DFT results

We ran GGA-PBEsol on ordered Sn₀.₅Si₀.₅O₂ (P2, No. 3) (uniaxial strain ε = -1.5% along [100]) and found that its energy relative to the unstrained cell is 0.619 meV/atom and its uniaxial stress, positive in tension is -0.963 GPa.
When RbLaSi4 (Pmmm) is calculated with PET-OMat-S (machine-learned potential) (remark: without LO-TO splitting), the highest zone-center phonon is 459 cm⁻¹.